DFT results

## C2H6Br5SeTa (Cmc21), at 2 GPa
r2SCAN+D3(BJ) results
longest C bond length in the first coordination shell: 1.087 Å
change in cell volume: -11.52 %

## FrRb₂TaTe₄ (P4̄2c, #112), P222 ordering, 33% unlike pairs
r2SCAN+rVV10 results
remark: doubtful: it includes the strain energy of another functional's geometry
formation energy: -0.93 eV atom⁻¹

## La₂YScO₆ (P6̄m2, #187)
HSEsol results
theoretical energy band gap: 2.95 eV

## Fe₂Ni₃Cu (P4/mmm, #123), +1.5% (110) biaxial strain, out-of-plane dimension fixed
SevenNet-0 (machine-learned potential) results
energy relative to the unstrained structure: 5.306 meV per atom
average in-plane stress (σxx + σyy)/2 (tensile > 0): 4.867 GPa

## ZrTi₂SnSe₈ (P2, #3)
DFT (LDA) results
remark: doubtful: it includes the strain energy of another functional's geometry
formation energy: -0.93 eV atom⁻¹

## Sr₂PdAl (R3m, #160)
DFT-PBEsol results
theoretical energy band gap: 0.00 eV

## Ti₄CrS₄ (I4/m, #87)
DFT-PBEsol results
volume per atom: 15.2 Å³/atom

## Ni₆NAsBi₂ (Fm3̄m, #225)
MACE-MPA-0 (machine-learned potential) results
single-crystal elastic constant C11: 187.4 GPa
single-crystal elastic constant C12: 74.33 GPa
single-crystal elastic constant C44: -19.45 GPa

## CoPd₅ (R32, #155)
EAM (force field) results
volume per atom: 14.3 Å³/atom

## Hf₂MnNi₂ (Immm, #71)
DFT-PBEsol results
formation energy: -0.32 eV atom⁻¹

## Mg2C (Fm-3m), -1.5% biaxial strain in the (001) plane
DFT-HSE06 results
theoretical minimum direct energy gap: 2.556 eV
reciprocal of the direction-averaged inverse hole effective mass: 0.638 m₀
energy relative to the unstrained structure: 5.824 meV per atom
average in-plane stress (σxx + σyy)/2 (tensile > 0): -4.870 GPa

## WSi (P4/nmm, #129)
HSE03 results
N(E) within ~0.2 eV of EF: 0.203 states/eV per atom
mean Fermi speed: 5.180 10⁵ m/s

## Na2AlBSe4 (I-4)
r2SCAN-L results
formation energy: -0.87 eV atom⁻¹

## TaIn₂ (P6₂22, #180)
DFT-PBEsol results
volume per atom: 20.4 Å³/atom

## SnSc₄Te₇ (P3̄m1, #164)
DFT-HSE06 results
remark: doubtful: it includes the strain energy of another functional's geometry
formation energy: -1.19 eV atom⁻¹

## CoGe2 (P42/mnm), +2% biaxial strain in the (001) plane
AM05 results
volume per atom: 16.5 Å³/atom